wurtzite CdTe by Stillinger-Weber (force field) -> elastic stiffness coefficient c$_{44}$ 18.22 GPa, Poisson's ratio from the Hill-averaged bulk and shear moduli 0.298, longitudinal sound velocity v$_{l}$ (polycrystalline) 3.436 km/s, polycrystalline transverse sound velocity 1.844 km/s, Debye temperature from elastic wave velocities 189.3 K; vs experiment: CdTe (F-43m): Poisson's ratio 0.4; CdTe (zincblende, F-43m): longitudinal speed of sound 3.4 km/s (300 K), transverse speed of sound 1.7 km/s (300 K), Debye temperature 160 K (calorimetric, low-temperature limit)
MnFe$_{2}$ in Fmmm, no. 69, under +4.5% shear between [001] and [100] by PW91 -> DOS within ~0.2 eV of E$_{F}$ 1.102 states/eV per atom, average Fermi velocity 2.966 10⁵ m/s, spin polarisation in the vicinity of the Fermi level 51.73 %, highest spin magnetic moment among all atomic sites 2.285 μB, energy difference ΔE with respect to the unstrained lattice 9.698 meV/atom, τ 5.754 GPa
Mg$_{4}$GeSiO$_{8}$ in P3m1, no. 156 by PET-OMat-S (machine-learned potential) -> compression modulus 108 GPa
CuSnO$_{2}$ in Pm, no. 6 by rev-vdW-DF2 -> calculated density 6.418 g/cm³, mean NN distance 2.042 Å, unit-cell edge length a 3.684 Å, length of lattice vector b 3.456 Å, c 4.393 Å, β (conventional cell) 97.68 degrees
GaB2Sb3 in P3m1 by DFT (r2SCAN) -> enthalpy of formation 0.3 eV/atom
Pt4SSeTe6 in Pm, monoclinic by rev-vdW-DF2 -> DOS within ~0.4 eV of E$_{F}$ 0.392 states/eV per atom
SbGa3N4 in Pm by DFT-PBE -> avg. NN distance at the Sb site (4 neighbors) 2.267 Å
ordered Si$_{0.5}$Ge$_{0.5}$ in I$\bar{4}$m2, no. 119 by DFT-PBEsol -> lowest zone-center optical phonon frequency (negative if imaginary) 83.76 cm-1